Q: What does PBE0-D3(BJ)//ωB97X-D3(BJ) give for the gas-phase ion-pair formation e⁻ + WO2(OiPr)2 → WO(OiPr)2⁺ + O⁻ + e⁻ (remark: not checked against measurements)?
A: The 0 K thermochemical threshold energy is 12.39 eV.

Q: What does PBE0-D3(BJ)//ωB97X-D3(BJ) give for the gas-phase dissociative electron attachment e⁻ + GaH(OEt) → GaH + OEt⁻ (remark: not checked against measurements)?
A: The 0 K thermochemical threshold energy is 0.78 eV.

Q: What does r²SCAN-D4//ωB97X-D3(BJ) give for the dipolar dissociation (DD) channel e⁻ + HfCl(NH2)2 → [NH2]⁻ + [HfCl(NH2)]⁺ + e⁻ (gas phase) (remark: not checked against measurements)?
A: The 0 K thermochemical threshold energy is 10.73 eV.

Q: What does B2GP-PLYP-D3(BJ)//ωB97X-D3(BJ) give for the CH2ICH2⁺ (rearranged) + H + 2e⁻ channel in the electron ionization of gas-phase C2H5I (parent molecule: iodoethane) (remark: this method's mean absolute error is over its lab check's limit)?
A: The 0 K thermochemical threshold energy is 11.31 eV.

Q: What does B2GP-PLYP-D3(BJ)//ωB97X-D3(BJ) give for the gas-phase ion-pair formation e⁻ + NiH(dmap) → NiH⁻ + dmap⁺ (rearranged) + e⁻ (dmap: 1-dimethylamino-2-propoxo) (remark: not checked against measurements; a ground state's spin is unsure)?
A: The 0 K thermochemical threshold energy is 8.50 eV.

Q: What does r²SCAN-D4//ωB97X-D3(BJ) give for the electron-attachment-induced cleavage of vapor-phase SnH3I into neutral SnH3 and the atomic iodine anion (remark: not checked against measurements)?
A: The 0 K thermochemical threshold energy is -0.29 eV.

Task: estimate the r²SCAN-D4//ωB97X-D3(BJ) result for the gas-phase electron-impact dissociative ionization IrO2I + e⁻ → O⁺ + IrOI + 2e⁻ (remark: not checked against measurements; includes a large, rough spin-orbit shift; a ground state's spin is unsure).
Answer: 0 K thermochemical threshold energy 19.22 eV

Q: What does r²SCAN-D4//ωB97X-D3(BJ) give for the gas-phase dissociative ionization e⁻ + SiH3(hmds) → SiH2(hmds) + H⁺ + 2 e⁻ (hmds: bis(trimethylsilyl)amido) (remark: not checked against measurements)?
A: The 0 K thermochemical threshold energy is 17.26 eV.